Calculated properties

1. amorphous Al2O3 with 7.2 OH per nm², reaction O-H* + MoO2Cl2 → O-MoO2Cl* + HCl at a full inhibitor layer of 1,3-diisopropylimidazol-2-ylidene (bound by IiPr → IiPr*; 0.9 per nm²), 1.11 nm² cell, gas at 10 Pa: transition-state theory on HSE06-D3(BJ)//r²SCAN+rVV10 (remark: not checked against measurements; one patch of a glass that a learned potential made; the slab has a lower form; with estimated vibrations) log10 of the net rate per site in s⁻¹, ignoring competing reactions (250 °C) 4.2, log10 of the net rate per site in s⁻¹, ignoring competing reactions (400 °C) 4.2, log10 of the net rate per site in s⁻¹, ignoring competing reactions (550 °C) 4.1
2. a-SiO2 with a surface OH coverage of 4.1 per nm², reaction O-H* + HfCpCl3 → O-Hf(C5H5)Cl2* + HCl (HfCpCl3 = trichloro(cyclopentadienyl)hafnium) at a full inhibitor layer of (dimethylamino)trimethylsilane (bound by SiMe3(NMe2) + H* → SiC3H9* + C2H7N; 2.8 per nm²), less one molecule per cell,, supercell area 1.45 nm², p_gas = 10 Pa: transition-state theory on HSE06-D3(BJ)//r²SCAN+rVV10 (remark: not checked against measurements; one patch of a glass that a learned potential made; the slab has a lower form; with estimated vibrations) log10 of the net rate per site in s⁻¹, ignoring competing reactions (150 °C) -1.1, log10 of the net rate per site in s⁻¹, ignoring competing reactions (250 °C) -1.2, log10 of the net rate per site in s⁻¹, ignoring competing reactions (350 °C) -1.3
3. pristine Ru(0001), reaction RuO4 → RuO3* + O* at a full inhibitor layer of thiophene (bound by thiophene → C4H4S*; 2.5 per nm²), less one molecule per cell,, supercell area 1.57 nm², p_gas = 10 Pa: transition-state theory on optB88-vdW//r²SCAN+rVV10 (remark: not checked against measurements; an unconfirmed saddle; other bonds change too; with estimated vibrations) log10 of the net rate per site in s⁻¹, ignoring competing reactions (150 °C) 4.3, log10 of the net rate per site in s⁻¹, ignoring competing reactions (250 °C) 4.2, log10 of the net rate per site in s⁻¹, ignoring competing reactions (350 °C) 4.2
4. amorphous Si3N4 with surface densities of 4.3 NH2 and 4.3 NH per nm², reaction CH3O3S* + H2O → MeSO3H + OH* at a full inhibitor layer of methanesulfonic acid (bound by MeSO3H + NH2* → CH3SO3* + NH3; 3.4 per nm²), supercell area 1.16 nm², p_gas = 10 Pa: transition-state theory on HSE06-D3(BJ)//r²SCAN+rVV10 (remark: r2SCAN+rVV10 missed its lab check on layers' densities and losses; its edge-sharing tetrahedra may be unusually reactive; one patch of a glass that a learned potential made; the loss may only thin the layer; the slab has a lower form) log10 of the net rate per site in s⁻¹, ignoring competing reactions (150 °C) -14.3, log10 of the net rate per site in s⁻¹, ignoring competing reactions (250 °C) -11.5, log10 of the net rate per site in s⁻¹, ignoring competing reactions (350 °C) -9.5, log10 of the net rate per site in s⁻¹, ignoring competing reactions (450 °C) -8.1